Formula & Space group & Case & Method & Remark & Ionization potential [eV] \\
\hline
SnGe$_4$STe$_4$ & R3m & (11$\bar{2}$0) surface, 8.4 Å film & GGA-PBE & - & 4.76 \\
Ga$_2$PAs & P$\bar{4}$m2 & (100) surface, 5.9 Å film & PBEsol+D3 & - & 5.03 \\
PbCdTe$_2$ (lead cadmium telluride) & R3m & ultrathin sheet, 2 layers & PBE+D3(BJ) & doubtful & 5.03 \\
InTe & P-6m2 & sheet, 1 layer & HSE06@PBE & - & 5.76 \\